[PBEsol] strontium lanthanum indium nitride (SrLa2InN) (P4/mmm, tetragonal): density of states within about 0.2 eV of the Fermi level = 0.619 states/eV per atom, shear modulus (Hill average) = 39.89 GPa, Young's modulus (Hill average) = 98.40 GPa, elastic constant C11 = 124.7 GPa, elastic constant C12 = 42.40 GPa, elastic constant C13 = 29.80 GPa
[vdW-DF-C09] magnesium lanthanum nickel phosphide (MgLaNi2P2) (P-3m1, trigonal): energy of formation = -0.90 eV per atom
[PBEsol] NaZnCl3 (R-3) (remark: without LO-TO splitting): top optical phonon = 256 cm⁻¹
[PET-OMat-S (machine-learned potential)] LuO2SSc (P4mm, tetragonal): elastic constant C44 = 9.90 GPa, Poisson's ratio (Hill average) = 0.357
[r2SCAN] CFe2Si2Y2 (C2/m, monoclinic), 4.5 GPa: density of states within about 0.2 eV of the Fermi level = 0.425 states/eV per atom
[r2SCAN] yttrium scandium aluminum nitride (Y3Sc2Al2N7) (I4/mmm, tetragonal): mean electron mass = 0.24 electron masses
[LDA] AgF2H (P63/mmc): calculated band gap = 1.30 eV
[LDA] indium aluminum antimonide (In4AlSb5) (I-4, tetragonal): energy of formation = -0.10 eV per atom